Simulation summary

| compound | case | method | remark | result |
|---|---|---|---|---|
| amorphous form of InGaZnO₄ | O atom (bonded to 3 Ga; 3.59 Å from the defect) at interstitial H (charge +1; as a hydroxyl; nearest metals Zn at 2.2 Å, In at 2.6 Å, Ga at 2.7 Å, In at 2.8 Å and Ga at 2.9 Å) | r2SCAN meta-GGA | such values missed their lab check; a learned potential made the glass | oxygen-17 quadrupolar coupling C_Q 5.91 MHz; electric field gradient asymmetry parameter 0.13 |
| a-In–Ga–Zn–O with cation ratio In:Ga:Zn = 1:3:6 | O atom (bonded to 1 Ga and 2 Zn; 2.73 Å from the defect) at an O vacancy holding one H (charge -1; as H on metal; the missing O was bonded to 2 Ga and 2 Zn; nearest metals Ga at 1.8 Å, Ga at 2.2 Å, Zn at 2.4 Å, Zn at 2.6 Å and Zn at 2.9 Å) | HSE06 on r2SCAN geometries | such values missed their lab check; a learned potential made the glass; metals trap two of the electrons, and in HSE06 such forms are almost never as stable as charge +1 | oxygen-17 quadrupolar coupling C_Q 5.63 MHz |